vdW-DF2 gives BF₃ on the bare TiN(100) surface (not dissociated, surface concentration 0.86E14 cm-2) a shortest bond length between an B atom of the adsorbate and an N atom of the surface of 1.52 angstrom.
vdW-DF2 predicts that BCl₃ at the θ-TaN(0001) surface, fully NH-terminated on the next N sites (not dissociated, surface concentration 1.12E14 cm-2) (remark: an idealized termination; a bond of the surface opens) has a shortest bond length between an B atom of the adsorbate and an N atom of the surface of 1.51 angstrom.